Q: What does SevenNet-0 (machine-learned potential) give for Sn6PbSi3 in Cm?
A: The atomic volume is 32 A^3/atom.

Task: estimate the PBE result for silver lithium fluoride (AgLi₂F₃) in I4/mmm.
Answer: theoretical smallest direct gap 2.562 eV